Computed values

EuPtAl2 (R3m) was studied in MACE-MPA-0 (machine-learned potential) (remark: without LO-TO splitting), where its highest zone-center phonon equals 337 cm⁻¹.
IrNi (I41/amd) was studied in hybrid DFT (HSE06) (remark: without LO-TO splitting), where its highest zone-center phonon equals 265 cm⁻¹.